Computed values

elementary step MoCl₄* + H* → MoCl₃* + HCl* on hexagonal MoSi₂(101̄1) with Si termination by RPBE//rev-vdW-DF2 (remark: this method puts whole depositions too far uphill; the surface itself rearranges) → reaction energy (each species adsorbed separately) 0.32 eV